DFT results

According to DFT-PBE, the (11-20) surface of Cd3HgSeTe3 (R3m) (4.5 Å film) has an ionization energy of 5.26 eV.
At the RPBE level, Mg2SnZnO4 (P4/mmm) shows an atomic volume of 12.5 Å^3/atom.
At the DFT-PBEsol level, a (112̄0)-oriented surface of B₂NP (R3m, no. 160) (d_slab = 5.8 Å) (remark: doubtful: it includes the strain energy of another functional's geometry) shows a surface energy σ of 0.20 J/m^2.
At the DFT-PBEsol level, a (110)-oriented surface of GaInN₄Sc₂ (P4/mmm, no. 123) (d_slab = 6.7 Å) shows a surface energy σ of 1.02 J/m^2.
According to DFT-PBEsol, the (101) surface of CaCo2As2 (I4/mmm) (11.0 Å film) has a calculated bandgap of 0.00 eV.
According to DFT-PBE, the (001) surface of Au3Ag2 (Immm) (14.3 Å film) (remark: doubtful: it includes the strain energy of another functional's geometry) has a surface energy σ of 1.05 J/m^2.
At the DFT-PBEsol level, SrTeO3 (P21/m) shows a formation energy per atom of -2.02 eV per atom.
According to PBEsol+D3, the (11-20) surface of InAlO3 (R3c) (5.2 Å film) (remark: doubtful: it includes the strain energy of another functional's geometry) has a surface energy σ of 1.65 J/m^2.